Calculated properties

We ran PBEsol on the band of the O-H stretch of hydrogen-bonded OH2 bonded to La (one mode per cell) at the reacting site after the step La-O-H* + Hf(NMe2)4 → La-O-Hf(NMe2)3* + HNMe2 (earlier: LaCp3 binds at O-H and loses Cp as CpH, then H2O replaces the grafted group's Cp with OH, releasing CpH (twice)) on hydroxylated (101) face of α-cristobalite SiO$_{2}$ with 4.9 OH nm⁻² present as single silanols (slab model with a cell area of 1.6 nm²) (remark: not checked against measurements; another conformer than in r2SCAN+rVV10; other bonds also changed, which the equation doesn't show; the product may have lower forms; rough, from few k-points) and found that its total in-plane IR intensity per cell (both components added) is 42 km/mol.